Calculations on MgCN$_2$ (R$\bar{3}$m) with r2SCAN+rVV10 yield a D$_{calc}$ of 2.48 g/cm³, a formation energy with respect to competing phases of -324 meV atom⁻¹ and an E$_{coh}$ per atom of 5.57 eV/atom.